Relaxed structures from a DFT study of B on Si's site at the Frank partial of vacancy type in Si (Fd-3m)

They can include metastable forms and reference structures, such as a clean host or a free molecule. Learned potentials proposed many of the starting structures, and made any amorphous part.

The defect in the dipole's cell (BSi615, charge -1), relaxed in r2SCAN:
616
Lattice="21.269 -20.057 -2.2998 19.0102 20.057 1.6686 0 0 15.3992" pbc="T T T"
Si 31.858 -7.043 -0.557
Si 34.037 -6.043 -0.589
Si 34.045 -3.647 -0.615
Si 29.58 -3.13 -0.615
Si 36.281 -2.787 -0.623
Si 22.999 -13.376 -0.361
Si 23.03 -11.023 -0.366
Si 29.713 -10.584 -0.446
Si 25.258 -10.146 -0.394
Si 25.289 -7.785 -0.396
Si 20.738 -7.291 -0.357
Si 27.47 -6.758 -0.443
Si 20.734 -4.984 -0.352
Si 27.486 -4.373 -0.437
Si 22.931 -4.201 -0.365
Si 18.62 -1.138 -0.379
Si 18.44 -17.276 -0.341
Si 20.714 -16.521 -0.348
Si 20.744 -14.169 -0.342
Si 16.184 -13.324 -0.305
Si 16.201 -10.961 -0.296
Si 18.482 -10.338 -0.329
Si 18.5 -8.019 -0.336
Si 14.021 -6.883 -0.295
Si 14.04 -4.548 -0.33
Si 16.346 -4.167 -0.344
Si 22.753 -1.92 -0.295
Si 24.872 -1.124 -0.289
Si 11.761 -9.722 -0.198
Si 11.732 -7.332 -0.166
Si 7.362 -6.059 -0.086
Si 24.813 1.14 -0.133
Si 7.396 -3.639 -0.044
Si 9.665 -2.888 -0.048
Si 2.822 -0.381 0.042
Si 27.093 1.362 0.009
Si 7.316 0.44 0.13
Si 9.552 -0.348 0.241
Si 30.711 0.355 1.064
Si 32.954 -0.424 1.185
Si 30.725 -3.876 1.317
Si 32.908 -2.861 1.306
Si 13.189 -1.37 1.275
Si 39.704 -0.379 1.302
Si 37.456 0.396 1.277
Si 30.717 -6.306 1.369
Si 15.469 -1.138 1.43
Si 30.613 2.895 1.363
Si 32.882 3.648 1.361
Si 32.92 6.068 1.404
Si 26.371 -13.246 1.537
Si 26.397 -10.867 1.525
Si 28.574 -9.857 1.482
Si 28.604 -7.463 1.473
Si 24.124 -7.126 1.539
Si 26.307 -3.847 1.531
Si 15.433 1.128 1.531
Si 28.554 7.341 1.482
Si 28.524 9.73 1.515
Si 21.864 -17.285 1.575
Si 24.122 -16.484 1.568
Si 17.32 -14.125 1.612
Si 24.144 -14.12 1.561
Si 19.597 -13.42 1.588
Si 19.625 -11.081 1.59
Si 21.879 -10.309 1.565
Si 15.109 -10.098 1.637
Si 21.898 -7.976 1.564
Si 15.109 -7.753 1.625
Si 17.398 -7.241 1.592
Si 17.421 -4.942 1.582
Si 24.119 -4.799 1.553
Si 19.639 -4.224 1.577
Si 12.97 -3.657 1.594
Si 19.612 -1.918 1.569
Si 21.754 -1.15 1.632
Si 17.541 1.947 1.605
Si 26.251 4.551 1.64
Si 26.266 6.887 1.609
Si 21.794 8.023 1.649
Si 21.805 10.344 1.646
Si 24.085 10.971 1.614
Si 24.098 13.335 1.623
Si 12.837 -10.653 1.709
Si 26.05 -1.563 1.685
Si 21.693 1.149 1.685
Si 17.361 4.226 1.679
Si 23.946 4.173 1.658
Si 12.776 4.424 1.74
Si 19.562 5.002 1.668
Si 19.551 7.308 1.675
Si 14.994 7.809 1.715
Si 15.024 10.169 1.715
Si 17.254 11.042 1.685
Si 17.282 13.394 1.682
Si 19.539 14.183 1.661
Si 19.567 16.535 1.668
Si 21.84 17.29 1.66
Si 8.417 -7.005 1.822
Si 10.66 -6.374 1.785
Si 10.666 -3.953 1.834
Si 23.837 1.904 1.781
Si 12.803 6.803 1.754
Si 10.565 10.608 1.768
Si 3.98 -3.555 1.909
Si 6.251 -2.804 1.898
Si 3.997 2.803 1.944
Si 10.695 3.149 1.934
Si 6.232 3.666 1.935
Si 6.242 6.062 1.91
Si 8.419 7.066 1.878
Si 6.199 -0.389 2.029
Si 27.67 0.132 2.005
Si 3.962 0.409 1.979
Si 10.573 0.679 2.224
Si 29.705 -0.666 2.942
Si 12.613 -0.123 3.144
Si 34.075 0.403 3.137
Si 34.044 -3.646 3.235
Si 29.585 -3.129 3.238
Si 36.28 -2.787 3.226
Si 36.314 -0.393 3.189
Si 31.856 -7.04 3.294
Si 34.036 -6.041 3.261
Si 34.028 2.817 3.269
Si 36.299 3.568 3.259
Si 29.618 3.963 3.331
Si 31.866 7.014 3.345
Si 29.709 -10.575 3.404
Si 27.477 -6.775 3.419
Si 27.502 -4.397 3.435
Si 16.456 -1.899 3.382
Si 29.623 6.383 3.382
Si 18.44 -17.276 3.509
Si 20.713 -16.521 3.502
Si 20.744 -14.17 3.509
Si 22.999 -13.377 3.489
Si 16.185 -13.324 3.546
Si 23.03 -11.024 3.485
Si 18.482 -10.339 3.521
Si 25.257 -10.146 3.457
Si 18.499 -8.02 3.514
Si 25.288 -7.786 3.458
Si 20.737 -7.293 3.495
Si 20.73 -4.986 3.501
Si 14.039 -4.549 3.521
Si 16.344 -4.169 3.507
Si 22.93 -4.209 3.493
Si 18.598 -1.137 3.486
Si 18.542 1.163 3.537
Si 14.226 1.582 3.452
Si 25.18 7.759 3.541
Si 25.176 10.105 3.53
Si 27.448 10.662 3.458
Si 16.2 -10.961 3.554
Si 14.02 -6.884 3.556
Si 22.753 -1.93 3.565
Si 24.864 -1.117 3.641
Si 20.683 1.933 3.6
Si 27.315 3.663 3.571
Si 13.977 3.868 3.64
Si 20.652 4.238 3.592
Si 16.167 4.818 3.615
Si 22.873 4.95 3.586
Si 16.162 7.146 3.631
Si 22.891 7.248 3.576
Si 18.39 7.992 3.605
Si 18.406 10.325 3.605
Si 13.883 10.89 3.645
Si 20.663 11.088 3.578
Si 13.908 13.267 3.634
Si 20.687 13.43 3.581
Si 16.137 14.138 3.609
Si 22.963 14.137 3.556
Si 16.157 16.502 3.602
Si 18.416 17.3 3.595
Si 11.76 -9.722 3.653
Si 11.731 -7.333 3.685
Si 24.828 1.147 3.731
Si 11.667 7.5 3.692
Si 11.702 9.891 3.687
Si 7.362 -6.059 3.764
Si 7.396 -3.639 3.806
Si 9.665 -2.888 3.801
Si 9.559 6.333 3.803
Si 2.822 -0.381 3.891
Si 0.574 0.394 3.867
Si 27.106 1.374 3.882
Si 7.368 2.879 3.864
Si 9.549 3.899 3.852
Si 7.316 0.441 3.979
Si 9.552 -0.348 4.091
Si 30.726 0.362 4.925
Si 32.962 -0.424 5.04
Si 13.19 -1.37 5.13
Si 37.455 0.396 5.127
Si 30.717 -6.304 5.222
Si 30.725 -3.873 5.174
Si 32.909 -2.86 5.158
Si 39.704 -0.379 5.152
Si 30.616 2.899 5.215
Si 32.885 3.65 5.212
Si 28.574 -9.855 5.34
Si 28.604 -7.46 5.34
Si 15.47 -1.139 5.293
Si 32.921 6.069 5.254
Si 28.553 7.341 5.333
Si 21.864 -17.284 5.425
Si 24.122 -16.484 5.418
Si 24.144 -14.119 5.411
Si 19.597 -13.42 5.438
Si 26.372 -13.245 5.388
Si 19.625 -11.08 5.441
Si 26.397 -10.866 5.377
Si 21.879 -10.308 5.415
Si 21.899 -7.975 5.416
Si 17.398 -7.24 5.443
Si 24.124 -7.124 5.393
Si 17.421 -4.942 5.433
Si 24.119 -4.796 5.414
Si 19.639 -4.223 5.431
Si 26.308 -3.844 5.388
Si 12.97 -3.657 5.445
Si 19.611 -1.917 5.423
Si 15.433 1.127 5.383
Si 28.523 9.73 5.365
Si 17.32 -14.124 5.463
Si 15.109 -10.098 5.488
Si 15.109 -7.753 5.476
Si 21.753 -1.149 5.489
Si 21.694 1.15 5.534
Si 17.541 1.946 5.461
Si 17.361 4.225 5.531
Si 23.946 4.172 5.514
Si 26.251 4.552 5.499
Si 19.562 5.001 5.522
Si 26.266 6.888 5.462
Si 19.551 7.307 5.526
Si 21.793 8.024 5.509
Si 21.805 10.345 5.5
Si 17.254 11.042 5.535
Si 24.085 10.971 5.463
Si 24.098 13.335 5.472
Si 17.282 13.395 5.531
Si 19.539 14.183 5.51
Si 19.567 16.535 5.517
Si 21.84 17.291 5.509
Si 12.836 -10.654 5.56
Si 10.661 -6.374 5.635
Si 26.044 -1.564 5.609
Si 23.839 1.902 5.642
Si 12.776 4.424 5.589
Si 12.803 6.803 5.603
Si 14.994 7.809 5.564
Si 15.025 10.169 5.564
Si 10.564 10.611 5.618
Si 8.417 -7.005 5.672
Si 10.666 -3.953 5.684
Si 6.251 -2.804 5.748
Si 8.417 7.072 5.728
Si 3.98 -3.555 5.759
Si 3.961 0.409 5.828
Si 3.997 2.804 5.793
Si 10.694 3.15 5.783
Si 6.232 3.667 5.785
Si 6.242 6.064 5.76
Si 6.199 -0.389 5.878
Si 27.67 0.131 5.872
Si 10.57 0.681 6.073
Si 29.709 -0.661 6.797
Si 36.316 -0.392 7.041
Si 12.608 -0.12 6.994
Si 34.078 0.403 6.992
Si 31.859 -7.042 7.144
Si 34.038 -6.042 7.111
Si 34.046 -3.646 7.086
Si 29.58 -3.122 7.093
Si 36.282 -2.787 7.077
Si 34.028 2.818 7.121
Si 36.299 3.568 7.11
Si 16.476 -1.898 7.24
Si 29.615 3.96 7.184
Si 29.622 6.38 7.233
Si 31.865 7.013 7.196
Si 23 -13.375 7.339
Si 23.031 -11.022 7.336
Si 29.714 -10.584 7.253
Si 25.259 -10.143 7.308
Si 25.29 -7.781 7.312
Si 20.739 -7.289 7.346
Si 27.471 -6.752 7.282
Si 27.482 -4.363 7.313
Si 14.223 1.584 7.303
Si 27.448 10.662 7.308
Si 18.44 -17.276 7.36
Si 20.714 -16.52 7.352
Si 20.744 -14.169 7.359
Si 16.184 -13.323 7.396
Si 16.201 -10.961 7.405
Si 18.482 -10.338 7.371
Si 18.501 -8.018 7.365
Si 14.021 -6.883 7.406
Si 20.735 -4.982 7.354
Si 14.041 -4.548 7.371
Si 16.346 -4.167 7.359
Si 22.932 -4.198 7.352
Si 22.751 -1.917 7.427
Si 18.624 -1.138 7.356
Si 18.549 1.161 7.389
Si 27.313 3.651 7.427
Si 20.655 4.234 7.444
Si 22.893 7.236 7.432
Si 25.178 7.762 7.391
Si 25.175 10.107 7.38
Si 20.661 11.093 7.428
Si 20.686 13.433 7.43
Si 22.963 14.137 7.406
Si 18.416 17.3 7.444
Si 11.761 -9.722 7.503
Si 11.732 -7.333 7.535
Si 20.69 1.93 7.455
Si 13.975 3.87 7.489
Si 16.165 4.82 7.465
Si 22.879 4.933 7.451
Si 16.161 7.147 7.481
Si 11.667 7.5 7.54
Si 18.389 7.993 7.456
Si 11.702 9.891 7.535
Si 18.406 10.325 7.455
Si 13.883 10.89 7.494
Si 13.908 13.268 7.483
Si 16.137 14.138 7.459
Si 16.157 16.502 7.451
Si 7.362 -6.059 7.613
Si 24.867 -1.129 7.577
Si 24.818 1.139 7.596
Si 9.559 6.333 7.65
Si 7.396 -3.639 7.656
Si 9.665 -2.888 7.651
Si 2.822 -0.381 7.741
Si 0.574 0.394 7.717
Si 7.368 2.879 7.713
Si 9.549 3.899 7.7
Si 7.315 0.441 7.829
Si 27.097 1.362 7.75
Si 9.551 -0.347 7.94
Si 30.723 0.362 8.78
Si 32.959 -0.424 8.892
Si 30.727 -3.875 9.022
Si 32.91 -2.861 9.008
Si 13.183 -1.368 8.976
Si 39.704 -0.379 9.002
Si 37.456 0.396 8.979
Si 30.718 -6.307 9.07
Si 15.462 -1.137 9.135
Si 30.613 2.897 9.068
Si 32.882 3.65 9.063
Si 32.92 6.069 9.104
Si 26.372 -13.247 9.237
Si 26.399 -10.87 9.225
Si 28.577 -9.866 9.184
Si 28.611 -7.475 9.18
Si 24.124 -7.119 9.243
Si 15.433 1.129 9.232
Si 28.552 7.34 9.183
Si 28.524 9.729 9.215
Si 21.864 -17.285 9.275
Si 24.122 -16.485 9.268
Si 17.32 -14.124 9.312
Si 24.144 -14.121 9.26
Si 19.597 -13.418 9.288
Si 19.627 -11.078 9.291
Si 21.879 -10.305 9.266
Si 15.11 -10.097 9.337
Si 21.902 -7.971 9.266
Si 15.111 -7.752 9.326
Si 17.401 -7.237 9.293
Si 17.425 -4.939 9.284
Si 24.122 -4.793 9.272
Si 19.643 -4.218 9.283
Si 26.278 -3.779 9.265
Si 12.969 -3.656 9.294
Si 19.656 -1.914 9.293
Si 17.542 1.948 9.309
Si 26.247 4.559 9.345
Si 26.264 6.892 9.309
Si 21.804 10.35 9.348
Si 24.085 10.973 9.313
Si 24.098 13.336 9.322
Si 12.836 -10.655 9.409
Si 21.811 -1.16 9.395
Si 21.71 1.14 9.382
Si 23.952 4.139 9.379
Si 17.36 4.226 9.38
Si 12.776 4.425 9.439
Si 19.562 5 9.372
Si 19.55 7.307 9.376
Si 14.994 7.809 9.413
Si 21.791 8.03 9.354
Si 15.024 10.169 9.414
Si 17.254 11.042 9.385
Si 17.282 13.395 9.381
Si 19.539 14.185 9.36
Si 19.566 16.536 9.367
Si 21.84 17.291 9.359
Si 8.417 -7.005 9.522
Si 10.661 -6.374 9.485
Si 10.665 -3.954 9.534
Si 23.864 1.863 9.539
Si 12.803 6.803 9.453
Si 10.566 10.609 9.467
Si 3.98 -3.555 9.609
Si 6.251 -2.804 9.598
Si 3.997 2.804 9.643
Si 10.694 3.15 9.632
Si 6.232 3.666 9.634
Si 6.242 6.062 9.609
Si 8.42 7.066 9.577
Si 25.894 -1.516 9.662
Si 6.199 -0.389 9.728
Si 27.634 0.099 9.735
Si 3.961 0.409 9.678
Si 10.569 0.682 9.923
Si 29.687 -0.667 10.636
Si 12.608 -0.12 10.843
Si 34.076 0.402 10.843
Si 34.046 -3.647 10.936
Si 29.577 -3.133 10.939
Si 36.282 -2.787 10.927
Si 36.315 -0.393 10.892
Si 31.859 -7.043 10.993
Si 34.038 -6.043 10.961
Si 34.029 2.817 10.971
Si 36.299 3.568 10.96
Si 29.605 3.954 11.034
Si 31.863 7.012 11.045
Si 29.713 -10.584 11.103
Si 27.478 -6.778 11.116
Si 27.492 -4.404 11.133
Si 16.46 -1.899 11.08
Si 29.62 6.376 11.083
Si 18.44 -17.276 11.209
Si 20.714 -16.521 11.202
Si 20.744 -14.17 11.208
Si 22.999 -13.378 11.188
Si 16.186 -13.32 11.245
Si 23.031 -11.025 11.185
Si 18.489 -10.327 11.22
Si 25.258 -10.148 11.156
Si 18.514 -8.004 11.214
Si 25.29 -7.789 11.157
Si 20.754 -7.262 11.194
Si 20.761 -4.946 11.201
Si 14.039 -4.549 11.22
Si 16.343 -4.168 11.207
Si 22.952 -4.122 11.196
Si 18.602 -1.137 11.186
Si 18.55 1.163 11.236
Si 14.224 1.584 11.151
Si 25.178 7.764 11.241
Si 25.175 10.108 11.23
Si 27.448 10.663 11.158
Si 16.206 -10.955 11.254
Si 14.021 -6.883 11.255
Si 23.025 -1.817 11.281
Si 20.695 1.925 11.299
Si 27.298 3.66 11.27
Si 13.975 3.87 11.339
Si 20.655 4.231 11.291
Si 16.165 4.82 11.315
Si 22.873 4.949 11.284
Si 16.161 7.147 11.331
Si 22.891 7.248 11.275
Si 18.388 7.993 11.305
Si 18.405 10.326 11.305
Si 13.883 10.89 11.345
Si 20.66 11.093 11.278
Si 13.909 13.267 11.333
Si 20.686 13.433 11.28
Si 16.137 14.138 11.309
Si 22.963 14.137 11.256
Si 16.157 16.502 11.301
Si 18.416 17.3 11.294
Si 11.76 -9.722 11.352
Si 11.732 -7.333 11.384
B 24.862 -1.095 11.354
Si 24.832 0.887 11.429
Si 11.667 7.499 11.391
Si 11.702 9.89 11.386
Si 7.362 -6.059 11.463
Si 7.396 -3.639 11.505
Si 9.665 -2.888 11.501
Si 9.56 6.331 11.501
Si 2.822 -0.381 11.591
Si 0.575 0.394 11.567
Si 27.078 1.379 11.584
Si 7.368 2.879 11.563
Si 9.549 3.898 11.551
Si 7.315 0.441 11.679
Si 9.551 -0.347 11.79
Si 30.71 0.356 12.623
Si 32.951 -0.425 12.741
Si 13.183 -1.368 12.827
Si 37.457 0.395 12.828
Si 30.718 -6.309 12.919
Si 30.726 -3.879 12.867
Si 32.908 -2.862 12.857
Si 39.704 -0.379 12.852
Si 30.612 2.892 12.914
Si 32.881 3.649 12.911
Si 28.576 -9.865 13.035
Si 28.61 -7.474 13.028
Si 25.906 -1.522 13.045
Si 15.462 -1.138 12.984
Si 32.922 6.07 12.953
Si 28.552 7.341 13.032
Si 21.864 -17.285 13.124
Si 24.122 -16.485 13.118
Si 24.144 -14.121 13.11
Si 19.597 -13.419 13.137
Si 26.372 -13.248 13.087
Si 19.626 -11.079 13.139
Si 26.398 -10.87 13.075
Si 21.878 -10.307 13.113
Si 21.9 -7.974 13.113
Si 17.401 -7.238 13.141
Si 24.123 -7.125 13.088
Si 17.424 -4.94 13.131
Si 24.122 -4.801 13.096
Si 19.641 -4.219 13.125
Si 26.285 -3.804 13.063
Si 12.969 -3.656 13.143
Si 19.647 -1.915 13.103
Si 21.798 -1.158 13.138
Si 15.433 1.128 13.081
Si 28.524 9.73 13.064
Si 17.32 -14.124 13.161
Si 15.111 -10.096 13.186
Si 15.111 -7.751 13.174
Si 21.704 1.14 13.237
Si 17.542 1.948 13.155
Si 23.954 4.137 13.189
Si 17.36 4.226 13.229
Si 26.247 4.561 13.192
Si 19.562 5 13.218
Si 26.264 6.893 13.161
Si 19.55 7.307 13.225
Si 21.791 8.029 13.203
Si 21.804 10.349 13.198
Si 17.254 11.042 13.235
Si 24.085 10.972 13.163
Si 24.098 13.335 13.172
Si 17.282 13.395 13.231
Si 19.539 14.184 13.211
Si 19.567 16.536 13.217
Si 21.84 17.291 13.209
Si 12.838 -10.653 13.258
Si 10.66 -6.374 13.334
Si 23.865 1.858 13.278
Si 12.776 4.424 13.289
Si 12.803 6.803 13.303
Si 14.994 7.809 13.264
Si 15.024 10.169 13.264
Si 10.566 10.608 13.317
Si 8.416 -7.005 13.371
Si 10.665 -3.954 13.384
Si 6.251 -2.804 13.448
Si 8.42 7.066 13.427
Si 3.98 -3.555 13.459
Si 27.618 0.089 13.533
Si 3.962 0.409 13.528
Si 3.997 2.803 13.493
Si 10.694 3.15 13.482
Si 6.233 3.665 13.485
Si 6.242 6.062 13.459
Si 6.199 -0.389 13.578
Si 10.569 0.681 13.773
Si 29.672 -0.673 14.479
Si 36.315 -0.393 14.74
Si 12.608 -0.12 14.693
Si 34.076 0.402 14.688
Si 34.028 2.817 14.818
Si 36.299 3.568 14.809
Si 16.473 -1.898 14.924
Si 29.615 3.961 14.879
Si 29.623 6.381 14.931
Si 31.866 7.014 14.895
Si 14.224 1.584 15.001
Si 27.448 10.662 15.007
Si 18.548 1.162 15.084
Si 20.689 1.932 15.145
Si 27.312 3.652 15.113
Si 20.655 4.235 15.139
Si 22.88 4.93 15.117
Si 22.894 7.233 15.118
Si 25.179 7.762 15.091
Si 25.175 10.107 15.08
Si 20.661 11.093 15.128
Si 20.686 13.433 15.131
Si 22.963 14.137 15.106
Si 18.416 17.3 15.145
Si 13.975 3.87 15.189
Si 16.165 4.82 15.164
Si 16.161 7.147 15.181
Si 11.668 7.499 15.241
Si 18.389 7.992 15.154
Si 11.702 9.89 15.236
Si 18.405 10.325 15.155
Si 13.883 10.89 15.195
Si 13.909 13.267 15.183
Si 16.137 14.138 15.159
Si 16.157 16.502 15.151
Si 0.575 0.394 15.417
Si 7.368 2.879 15.413
Si 9.549 3.897 15.401
Si 9.56 6.331 15.351
